At the rev-vdW-DF2 level, 1T-ZrS2 shows a maximum zone-centre vibrational frequency of the computational cell of 320.2 cm^-1.
According to optB88-vdW, monoclinic WZn (space group P21/m) has a density of states within about 0.2 eV of the Fermi energy of 0.325 states/eV per atom.
At the SevenNet-0 (machine-learned potential) level, AgIn2AsS2 (space group I-4m2) (at 1 GPa) shows a cell volume per atom of 26.4 Å³/atom.
According to DFT-LDA, rhombohedral LuGa2AlO6 (space group R-3) has a cell volume per atom of 10.5 Å³/atom.